- VIr [Cmcm]: DFT (r2SCAN) Im ε_inter at ħω = 3 eV 35, Im ε_inter at ħω = 5 eV 12
- Y2IrCu [Fm-3m]: DFT (r2SCAN) Im ε_inter at ħω = 3 eV 8.3, Im ε_inter at ħω = 5 eV 14
- LaPt2Ag2 [I4/mmm]: DFT (r2SCAN) Im ε_inter at ħω = 3 eV 13, Im ε_inter at ħω = 5 eV 6.5
- BaPd12B6 [R-3m]: DFT (r2SCAN) Im ε_inter at ħω = 3 eV 11, Im ε_inter at ħω = 5 eV 6.2
- ScCu2Si3 [C2/m]: DFT (r2SCAN) Im ε_inter at ħω = 3 eV 18, Im ε_inter at ħω = 5 eV 9.1
- Sc2Pt4InGe [Amm2]: DFT (r2SCAN) Im ε_inter at ħω = 3 eV 13, Im ε_inter at ħω = 5 eV 11
- Mg12PtIn3 [P4/mmm]: DFT (r2SCAN) Im ε_inter at ħω = 3 eV 7.0, Im ε_inter at ħω = 5 eV 1.6
- Ca2CuN2 [I4/mmm]: DFT (r2SCAN) Im ε_inter at ħω = 0.5 eV 12, Im ε_inter at ħω = 0.75 eV 5.5, Im ε_inter at ħω = 1 eV 3.3, Im ε_inter at ħω = 1.25 eV 13, Im ε_inter at ħω = 1.5 eV 2.3, Im ε_inter at ħω = 2 eV 1.4
- Ti4GaAsN2 [P-6m2]: DFT (r2SCAN) Im ε_inter at ħω = 0.5 eV 74, Im ε_inter at ħω = 0.75 eV 50, Im ε_inter at ħω = 1 eV 36, Im ε_inter at ħω = 1.25 eV 28, Im ε_inter at ħω = 1.5 eV 25, Im ε_inter at ħω = 2 eV 24
- PdPtAuIn [Pmmm]: DFT (r2SCAN) Im ε_inter at ħω = 3 eV 11, Im ε_inter at ħω = 5 eV 6.4
- BaCu3Sb2 [C2/m]: DFT (r2SCAN) Im ε_inter at ħω = 0.5 eV 23, Im ε_inter at ħω = 0.75 eV 23, Im ε_inter at ħω = 1 eV 17, Im ε_inter at ħω = 1.25 eV 12, Im ε_inter at ħω = 1.5 eV 14, Im ε_inter at ħω = 2 eV 14
- SmGa6 [P4/nbm]: DFT (r2SCAN) Im ε_inter at ħω = 3 eV 28, Im ε_inter at ħω = 5 eV 6.3